Computed values

## single Mo adatom at a close-packed step on Mo(110) with Bi in every other edge site
r²SCAN+rVV10 results
remark: the adatom is metastable, as it's lower once it enters or rearranges the surface; the slab's magnetism may be an artefact; the added element's arrangement is assumed
distance to the nearest Mo atom (at the step's foot): 2.37 Å
Bader charge (at the step's foot): -0.07 e
magnitude of its Hirshfeld spin moment (at the step's foot): 0.01 μB